Relaxed structures from a DFT study of SiH3SiH2 adsorbed on Si-terminated C54-TiSi2(111) precovered with 10.3 CH3 per nm²

They can include metastable forms and reference structures, such as a clean host or a free molecule. Learned potentials proposed many of the starting structures, and made any amorphous part.

A slab (C14H47Si50Ti24), relaxed in rev-vdW-DF2 with the first 30 atoms held:
135
Lattice="11.8869 0 0 -3.2621 11.4608 0 0 0 27.5" pbc="T T F"
Si 0.07 2.651 6
Si 6.014 2.651 6
Si 2.945 6.471 6
Si 8.889 6.471 6
Si -0.123 10.292 6
Si 5.82 10.292 6
Si 3.042 1.896 6.934
Si 8.986 1.896 6.934
Si -0.026 5.716 6.934
Si 5.917 5.716 6.934
Si 2.849 9.536 6.934
Si 8.792 9.536 6.934
Ti 5.072 0.384 7.256
Ti 11.016 0.384 7.256
Ti 2.004 4.204 7.256
Ti 7.947 4.204 7.256
Ti -1.065 8.024 7.256
Ti 4.879 8.024 7.256
Ti -0.968 3.448 8.19
Ti 4.975 3.448 8.19
Ti 1.907 7.269 8.19
Ti 7.85 7.269 8.19
Ti -1.162 11.089 8.19
Ti 4.782 11.089 8.19
Si 1.062 1.936 8.512
Si 7.005 1.936 8.512
Si 3.937 5.757 8.512
Si 9.88 5.757 8.512
Si 0.868 9.577 8.512
Si 6.812 9.577 8.512
Si 3.994 1.126 9.443
Si 9.957 1.22 9.393
Si 0.968 5.036 9.442
Si 6.867 5.033 9.469
Si -2.106 8.803 9.476
Si 3.767 8.875 9.462
Si 2.931 3.414 9.681
Si 8.84 3.473 9.723
Si -0.108 7.254 9.732
Si 5.753 7.306 9.67
Si 8.662 11.026 9.677
Si 2.777 11.093 9.801
Si -0.042 2.691 10.482
Si 5.734 10.298 10.539
Si 2.866 6.526 10.562
Si 5.906 2.646 10.685
Si -0.335 10.267 10.684
Si 8.892 6.504 10.768
Ti 1.872 1.115 11.001
Ti 7.993 1.223 10.973
Ti -0.918 4.967 11.106
Ti 7.774 8.825 11.138
Ti 4.875 4.965 11.164
Ti 1.761 8.796 11.187
Ti 10.893 0.458 11.764
Ti 4.796 0.202 11.906
Ti 1.917 4.146 11.854
Ti -1.1 8.009 11.897
Ti 4.705 8.156 11.885
Ti 7.731 4.23 11.975
Si 6.736 6.565 11.972
Si 3.789 2.538 12.106
Si 9.8 2.732 12.223
Si -2.332 10.254 12.523
Si 5.314 10.797 12.748
Si 0.754 6.285 12.846
Si 0.263 2.449 12.956
H 4.92 4.591 13.075
Si 3.25 6.232 13.079
H 7.726 9.004 13.111
Si 6.788 0.892 13.21
C 5.958 4.147 13.265
Si 3.118 9.859 13.262
H 5.767 3.074 13.425
H 3.917 7.71 13.403
Si 0.413 9.531 13.444
H -1.538 6.467 13.626
H 2.544 0.429 13.693
H 10.75 0.525 13.744
H 4.314 0.72 13.727
H 9.518 8.082 13.694
Si 6.486 8.201 13.728
C 3.179 3.072 13.881
C 9.177 3.34 13.949
H 2.354 3.834 13.919
C 0.237 11.417 13.94
H 8.139 3.749 13.992
C 6.601 11.353 14.033
Si 7.926 6.233 14.062
C 9.601 7.078 14.158
H 6.085 4.587 14.266
H 2.776 2.209 14.414
H 9.832 4.08 14.426
H 3.991 3.501 14.474
C -2.436 10.364 14.5
H 9.115 2.455 14.596
H 7.023 10.54 14.621
H 9.32 0.553 14.724
H -0.429 5.049 14.661
C 0.411 5.754 14.704
H 8.708 9.627 14.83
C 0.256 2.365 14.906
H -2.754 11.342 14.868
C 3.583 6.033 14.985
H -1.515 10.102 15.025
H 0.318 11.397 15.038
C 6.747 1.405 15.071
H 1.27 5.207 15.107
H 4.657 6.216 15.139
H 6.862 2.488 15.198
H -1.945 7.219 15.191
C 3.374 9.715 15.166
H 1.025 1.662 15.254
H 11.176 2.009 15.288
C 0.562 8.885 15.262
H 0.469 3.335 15.366
H 0.15 6.533 15.42
H 1.316 8.105 15.386
H 4.386 10.081 15.379
H 5.768 1.128 15.493
H 3.32 5.078 15.451
H 3.038 6.821 15.524
H -0.408 8.454 15.542
H 3.307 8.69 15.544
H 7.516 0.907 15.679
H 2.682 10.34 15.741
C 7.612 5.499 15.809
H 8.054 4.498 15.916
H 0.775 9.688 15.978
H 6.553 5.432 16.09
Si 6.555 8.607 16.104
H 8.11 6.151 16.541
H 7.934 8.384 16.64
H 6.149 9.969 16.574
H 5.635 7.625 16.751

A slab (C14H47Si50Ti24), relaxed in rev-vdW-DF2 with the first 30 atoms held:
135
Lattice="11.8869 0 0 -3.2621 11.4608 0 0 0 27.5" pbc="T T F"
Si 0.07 2.651 6
Si 6.014 2.651 6
Si 2.945 6.471 6
Si 8.889 6.471 6
Si -0.123 10.292 6
Si 5.82 10.292 6
Si 3.042 1.896 6.934
Si 8.986 1.896 6.934
Si -0.026 5.716 6.934
Si 5.917 5.716 6.934
Si 2.849 9.536 6.934
Si 8.792 9.536 6.934
Ti 5.072 0.384 7.256
Ti 11.016 0.384 7.256
Ti 2.004 4.204 7.256
Ti 7.947 4.204 7.256
Ti -1.065 8.024 7.256
Ti 4.879 8.024 7.256
Ti -0.968 3.448 8.19
Ti 4.975 3.448 8.19
Ti 1.907 7.269 8.19
Ti 7.85 7.269 8.19
Ti -1.162 11.089 8.19
Ti 4.782 11.089 8.19
Si 1.062 1.936 8.512
Si 7.005 1.936 8.512
Si 3.937 5.757 8.512
Si 9.88 5.757 8.512
Si 0.868 9.577 8.512
Si 6.812 9.577 8.512
Si 3.989 1.128 9.45
Si 9.96 1.215 9.396
Si 0.958 5.042 9.444
Si 6.849 5.036 9.45
Si -2.087 8.797 9.466
Si 3.779 8.862 9.501
Si 2.929 3.421 9.688
Si 8.846 3.485 9.701
Si 5.774 7.303 9.722
Si 8.662 11.033 9.67
Si -0.098 7.262 9.755
Si 2.774 11.08 9.809
Si -0.038 2.7 10.486
Si 2.851 6.485 10.516
Si 5.74 10.307 10.574
Si 5.854 2.652 10.653
Si -0.315 10.257 10.689
Si 8.861 6.474 10.805
Ti 7.967 1.26 10.945
Ti 1.868 1.113 11.027
Ti 7.791 8.824 11.004
Ti -0.942 4.966 11.091
Ti 4.907 5.01 11.169
Ti 1.811 8.722 11.33
Ti 10.885 0.418 11.793
Ti 4.792 0.238 11.903
Ti 1.887 4.168 11.851
Ti 7.685 4.167 11.895
Ti -1.147 8.015 11.909
Ti 4.795 8.221 11.958
Si 3.777 2.579 12.128
Si 6.833 6.621 12.144
Si 9.786 2.723 12.175
Si -2.372 10.242 12.574
Si 5.255 10.934 12.749
Si 0.632 6.251 12.88
Si 0.239 2.446 12.959
Si 3.094 6.405 12.953
H 4.924 4.69 13.09
Si 6.752 1.045 13.179
C 5.936 4.18 13.223
Si 3.106 9.943 13.298
H 5.681 3.123 13.415
Si 0.342 9.567 13.465
H 2.543 0.499 13.647
H -1.832 6.536 13.699
H 10.83 0.135 13.838
H 4.328 0.706 13.758
C 9.248 3.617 13.82
C 3.177 3.157 13.899
H 2.315 3.876 13.913
H 8.227 4.07 13.878
H 9.337 8.183 13.866
H 7.12 9.212 13.916
C 0.202 11.449 13.945
H 4.973 8.142 14.002
C 9.739 0.072 14.084
H 9.956 4.409 14.093
H 6.167 4.603 14.213
C 9.426 7.188 14.337
H 9.412 1.06 14.417
Si 7.702 6.456 14.42
H 2.816 2.286 14.452
H 3.963 3.644 14.483
H 9.215 2.888 14.643
C -2.45 10.438 14.563
Si 6.324 8.258 14.727
C 0.431 5.777 14.769
H 0.863 0.027 14.869
C 0.107 2.425 14.907
H 0.988 4.851 14.937
C 3.493 6.234 14.854
H 8.49 10.027 14.932
C 6.8 1.588 15.031
H -0.617 5.566 15.018
H 4.571 6.047 14.977
H 6.481 10.863 14.955
H 0.227 11.44 15.046
H 7.001 2.66 15.126
H -1.658 9.902 15.094
C 3.27 9.938 15.22
H 11.394 1.578 15.263
H -0.369 3.344 15.265
H 2.946 5.419 15.338
H -1.982 7.296 15.318
C 0.503 8.901 15.273
H 1.094 2.361 15.383
H 3.251 7.163 15.383
H 1.372 8.254 15.406
H 5.817 1.397 15.491
H 0.795 6.507 15.494
H -0.383 8.3 15.506
H 4.242 10.38 15.469
H 7.553 1.048 15.621
H 3.228 8.945 15.679
H 2.505 10.561 15.7
H 8.253 4.511 16.019
C 7.594 5.389 16.001
H 0.562 9.71 16.013
H 6.569 5.065 16.235
H 7.916 6.063 16.813
Si 6.035 8.902 16.986
H 5.766 10.349 17.258
H 4.96 8.085 17.628
H 7.334 8.556 17.648

A slab (C14H47Si50Ti24), relaxed in rev-vdW-DF2 with the first 30 atoms held:
135
Lattice="11.8869 0 0 -3.2621 11.4608 0 0 0 27.5" pbc="T T F"
Si 0.07 2.651 6
Si 6.014 2.651 6
Si 2.945 6.471 6
Si 8.889 6.471 6
Si -0.123 10.292 6
Si 5.82 10.292 6
Si 3.042 1.896 6.934
Si 8.986 1.896 6.934
Si -0.026 5.716 6.934
Si 5.917 5.716 6.934
Si 2.849 9.536 6.934
Si 8.792 9.536 6.934
Ti 5.072 0.384 7.256
Ti 11.016 0.384 7.256
Ti 2.004 4.204 7.256
Ti 7.947 4.204 7.256
Ti -1.065 8.024 7.256
Ti 4.879 8.024 7.256
Ti -0.968 3.448 8.19
Ti 4.975 3.448 8.19
Ti 1.907 7.269 8.19
Ti 7.85 7.269 8.19
Ti -1.162 11.089 8.19
Ti 4.782 11.089 8.19
Si 1.062 1.936 8.512
Si 7.005 1.936 8.512
Si 3.937 5.757 8.512
Si 9.88 5.757 8.512
Si 0.868 9.577 8.512
Si 6.812 9.577 8.512
Si 9.924 1.21 9.426
Si 0.937 5.031 9.437
Si 3.998 1.156 9.468
Si 6.9 5.022 9.467
Si -2.096 8.799 9.485
Si 3.799 8.832 9.483
Si 2.918 3.425 9.693
Si 8.852 3.466 9.687
Si 5.812 7.265 9.708
Si 8.669 11.032 9.678
Si -0.109 7.251 9.752
Si 2.716 11.048 9.758
Si -0.054 2.698 10.515
Si 2.851 6.461 10.452
Si 5.685 10.355 10.489
Si 5.847 2.682 10.592
Si -0.267 10.303 10.715
Si 8.836 6.488 10.89
Ti 1.91 1.133 11.048
Ti 7.72 8.829 11.01
Ti 7.882 1.203 11.094
Ti -0.973 4.982 11.068
Ti 4.905 5.001 11.103
Ti 1.792 8.732 11.203
Ti 10.889 0.434 11.791
Ti 4.926 0.402 11.896
Ti 7.748 4.099 11.893
Ti 1.865 4.176 11.861
Ti -1.107 8.046 11.901
Ti 4.801 8.07 11.874
Si 9.815 2.689 12.144
Si 3.789 2.648 12.219
Si 6.873 6.643 12.354
Si -2.359 10.218 12.508
Si 2.881 6.486 12.741
Si 6.094 10.025 12.754
Si 3.408 10.131 12.828
Si 0.515 6.218 12.947
Si 0.335 2.353 12.959
H 5.12 4.468 13.111
Si 6.464 2.06 13.248
Si 0.497 9.62 13.399
C 6.017 3.943 13.533
H 2.537 0.479 13.622
H 6.824 4.728 13.573
C 9.472 3.764 13.731
H 8.682 4.558 13.71
H 4.303 0.747 13.821
H 10.569 0.668 13.773
H 9.52 8.047 13.794
H 2.21 3.967 13.95
C 3.123 3.313 13.961
H 10.375 4.341 13.965
C 6.464 11.418 14.002
C 0.204 11.456 13.952
H 8.85 0.586 14.171
H 9.885 6.334 14.228
H 4.689 7.654 14.162
C 3.915 6.864 14.309
H 3.852 3.893 14.535
C -2.587 10.337 14.461
H 2.827 2.444 14.56
H 9.238 3.107 14.581
H 5.774 3.923 14.606
C 9.386 7.251 14.555
H 4.444 5.964 14.651
Si 7.542 6.866 14.735
H 8.439 9.698 14.707
C 3.523 10.176 14.758
H -2.808 11.342 14.822
C 0.286 2.336 14.906
C 0.438 5.884 14.872
H 6.785 10.959 14.946
H -0.164 4.983 15.043
H -1.733 9.954 15.031
C 6.871 1.84 15.135
H 3.252 7.224 15.109
H 4.518 10.463 15.111
H 0.165 11.395 15.052
C 0.795 8.987 15.196
H 3.327 9.179 15.159
H 2.795 10.861 15.203
H 1.014 1.604 15.283
H 11.182 2.042 15.283
H 0.553 3.302 15.347
H 1.438 5.684 15.29
H 1.45 8.116 15.267
H 7.48 0.981 15.42
H 7.35 2.741 15.54
H -0.02 6.68 15.458
H -2.044 7.591 15.495
H -0.188 8.693 15.598
H 5.904 1.734 15.661
H 8.213 4.59 15.725
H 1.185 9.773 15.853
C 7.575 5.431 16.017
H 6.239 9.713 16.201
H 6.579 5.046 16.278
Si 6.642 8.295 16.428
H 8.015 5.849 16.94
H 4.62 5.915 17.35
H 7.814 8.37 17.371
H 3.603 8.099 17.453
Si 4.877 7.351 17.686
H 5.19 7.42 19.147

A slab (C14H47Si50Ti24), relaxed in rev-vdW-DF2 with the first 30 atoms held:
135
Lattice="11.8869 0 0 -3.2621 11.4608 0 0 0 27.5" pbc="T T F"
Si 0.07 2.651 6
Si 6.014 2.651 6
Si 2.945 6.471 6
Si 8.889 6.471 6
Si -0.123 10.292 6
Si 5.82 10.292 6
Si 3.042 1.896 6.934
Si 8.986 1.896 6.934
Si -0.026 5.716 6.934
Si 5.917 5.716 6.934
Si 2.849 9.536 6.934
Si 8.792 9.536 6.934
Ti 5.072 0.384 7.256
Ti 11.016 0.384 7.256
Ti 2.004 4.204 7.256
Ti 7.947 4.204 7.256
Ti -1.065 8.024 7.256
Ti 4.879 8.024 7.256
Ti -0.968 3.448 8.19
Ti 4.975 3.448 8.19
Ti 1.907 7.269 8.19
Ti 7.85 7.269 8.19
Ti -1.162 11.089 8.19
Ti 4.782 11.089 8.19
Si 1.062 1.936 8.512
Si 7.005 1.936 8.512
Si 3.937 5.757 8.512
Si 9.88 5.757 8.512
Si 0.868 9.577 8.512
Si 6.812 9.577 8.512
Si 9.945 1.221 9.409
Si 0.967 5.016 9.45
Si 6.857 5.036 9.443
Si 3.726 8.878 9.449
Si 3.981 1.127 9.465
Si -2.094 8.819 9.49
Si 5.731 7.335 9.644
Si 2.952 3.393 9.724
Si 8.834 3.483 9.72
Si -0.112 7.239 9.731
Si 8.677 11.035 9.693
Si 2.781 11.107 9.813
Si -0.036 2.683 10.48
Si 2.826 6.475 10.533
Si 5.722 10.311 10.538
Si 5.91 2.66 10.572
Si -0.309 10.268 10.7
Si 8.908 6.511 10.781
Ti 7.967 1.219 10.993
Ti 1.892 1.128 11.065
Ti -0.941 4.952 11.098
Ti 4.849 4.981 11.133
Ti 7.761 8.838 11.16
Ti 1.792 8.719 11.291
Ti 10.894 0.455 11.775
Ti 4.817 0.288 11.897
Ti 1.923 4.14 11.878
Ti 7.771 4.257 11.938
Si 6.744 6.577 11.856
Ti -1.094 8.023 11.886
Ti 4.7 8.194 11.887
Si 9.769 2.719 12.216
Si 4.097 2.806 12.448
Si -2.359 10.227 12.567
Si 0.703 6.266 12.82
Si 5.319 10.79 12.764
H 5.694 4.936 12.944
Si 0.23 2.462 12.961
Si 3.187 6.356 12.988
H 6.476 3.228 13.116
H 7.78 8.982 13.101
C 5.549 3.851 13.245
Si 6.779 0.855 13.255
Si 3.08 9.846 13.298
Si 0.407 9.535 13.47
H 2.517 0.432 13.552
H 4.785 7.781 13.623
H 10.743 0.571 13.738
H 4.29 0.715 13.735
H 9.47 7.859 13.713
Si 6.471 8.222 13.702
C 9.172 3.377 13.929
H -1.725 6.201 13.883
C 0.189 11.423 13.899
C 2.966 3.107 14.018
H 2.125 3.846 13.971
H 8.2 3.933 13.965
C 6.615 11.371 14.032
Si 7.697 6.183 14.101
H 5.406 3.97 14.326
C 9.428 6.905 14.282
H 2.526 2.178 14.376
H 9.886 4.054 14.414
C -2.458 10.32 14.54
H 8.993 2.511 14.578
H 7.062 10.571 14.617
H 9.326 0.562 14.726
H -0.346 4.978 14.66
C 0.382 5.797 14.695
H 3.612 3.496 14.814
C 0.146 2.374 14.918
C 3.546 6.154 14.885
H 8.731 9.544 14.882
H -2.817 11.28 14.917
H 4.633 6.198 15.028
H 0.161 11.455 15
C 6.745 1.413 15.102
H -1.519 10.107 15.052
H 6.857 2.499 15.203
H 1.281 5.403 15.18
C 3.336 9.752 15.206
H 0.828 1.593 15.278
H 11.026 2.115 15.271
H 3.174 5.236 15.348
H -0.03 6.573 15.339
H 9.68 7.136 15.328
C 0.507 8.899 15.296
H 0.448 3.311 15.4
H 3.107 6.994 15.437
H 1.263 8.125 15.443
H 4.344 10.13 15.423
H 5.766 1.145 15.53
H -0.467 8.464 15.56
H 3.265 8.742 15.618
H 7.516 0.937 15.726
C 7.27 5.385 15.791
H 2.635 10.39 15.755
H 7.843 4.458 15.939
H 6.205 5.158 15.929
H 0.702 9.714 16.005
Si 6.483 8.662 16.077
H 7.571 6.079 16.589
H 7.838 8.323 16.616
H 6.171 10.036 16.586
H 5.502 7.721 16.697

A slab (C14H42Si48Ti24), relaxed in rev-vdW-DF2 with the first 30 atoms held:
128
Lattice="11.8869 0 0 -3.2621 11.4608 0 0 0 27.5" pbc="T T F"
Si 0.07 2.651 6
Si 6.014 2.651 6
Si 2.945 6.471 6
Si 8.889 6.471 6
Si -0.123 10.292 6
Si 5.82 10.292 6
Si 3.042 1.896 6.934
Si 8.986 1.896 6.934
Si -0.026 5.716 6.934
Si 5.917 5.716 6.934
Si 2.849 9.536 6.934
Si 8.792 9.536 6.934
Ti 5.072 0.384 7.256
Ti 11.016 0.384 7.256
Ti 2.004 4.204 7.256
Ti 7.947 4.204 7.256
Ti -1.065 8.024 7.256
Ti 4.879 8.024 7.256
Ti -0.968 3.448 8.19
Ti 4.975 3.448 8.19
Ti 1.907 7.269 8.19
Ti 7.85 7.269 8.19
Ti -1.162 11.089 8.19
Ti 4.782 11.089 8.19
Si 1.062 1.936 8.512
Si 7.005 1.936 8.512
Si 3.937 5.757 8.512
Si 9.88 5.757 8.512
Si 0.868 9.577 8.512
Si 6.812 9.577 8.512
Si 3.997 1.13 9.45
Si 9.959 1.201 9.42
Si 0.951 5.032 9.447
Si 6.843 5.042 9.457
Si -2.097 8.822 9.478
Si 3.77 8.873 9.491
Si 2.931 3.425 9.693
Si 8.834 3.465 9.703
Si 5.784 7.316 9.707
Si 8.676 11.041 9.71
Si -0.104 7.26 9.755
Si 2.78 11.098 9.816
Si -0.046 2.684 10.499
Si 2.845 6.492 10.493
Si -0.279 10.241 10.623
Si 5.742 10.313 10.564
Si 5.867 2.666 10.698
Si 8.855 6.47 10.766
Ti 1.896 1.128 11.032
Ti 7.972 1.261 10.991
Ti -0.964 4.952 11.083
Ti 7.804 8.844 11.067
Ti 4.879 5.008 11.169
Ti 1.818 8.713 11.342
Ti 10.884 0.417 11.837
Ti 4.768 0.204 11.913
Ti 1.898 4.171 11.862
Ti 7.716 4.184 11.896
Ti -1.169 8.035 11.895
Ti 4.722 8.229 11.871
Si 6.754 6.647 11.986
Si 3.811 2.593 12.159
Si 9.783 2.731 12.296
Si 0.587 6.257 12.846
Si 5.249 10.865 12.765
Si 3.031 6.451 12.897
Si -2.623 10.048 12.917
Si 0.283 2.408 12.982
Si 6.721 0.975 13.222
H 4.998 4.811 13.191
C 6.065 4.466 13.325
Si 3.107 9.899 13.355
Si 0.265 9.562 13.49
H 2.443 0.479 13.618
Si 7.85 7.949 13.607
H 4.224 0.723 13.712
H 5.981 3.417 13.655
H 9.471 6.017 13.723
H 10.762 0.228 13.892
C 3.249 3.167 13.939
C 0.117 11.448 13.92
C 9.16 3.509 13.992
H 2.445 3.954 13.953
H 8.267 4.176 14.001
H -1.594 7.536 14.119
C 6.458 11.353 14.146
H 6.372 5.082 14.19
C 9.342 6.969 14.245
H 9.961 4.108 14.437
H 2.835 2.327 14.504
H 4.078 3.602 14.509
H 9.274 0.732 14.694
H 8.898 2.703 14.689
H -0.421 4.996 14.719
C 0.323 5.8 14.726
C 3.549 6.444 14.762
H 6.607 10.518 14.835
C 0.289 2.314 14.925
H 4.472 7.021 14.893
C -2.544 10.203 14.883
H 3.431 0.013 15.02
H 5.806 8.595 15.003
C 6.678 1.493 15.084
H 3.738 5.426 15.125
H 0.869 1.433 15.236
H 6.833 2.569 15.229
H 1.238 5.38 15.165
C 6.793 8.15 15.182
H -1.746 10.888 15.182
H 11.152 2.181 15.306
H 9.281 6.765 15.328
C 0.487 8.952 15.314
C 3.359 9.793 15.27
H 8.423 10.586 15.332
H 0.725 3.2 15.402
H -0.044 6.582 15.393
H 2.765 6.888 15.387
H 1.241 8.17 15.424
H -2.322 9.241 15.363
H 5.684 1.249 15.491
H 4.377 10.135 15.504
H 6.635 7.133 15.581
H 7.421 0.959 15.692
H -0.469 8.535 15.658
H 3.245 8.787 15.681
H 2.668 10.457 15.803
H 7.306 8.728 15.966
H 0.737 9.773 15.998
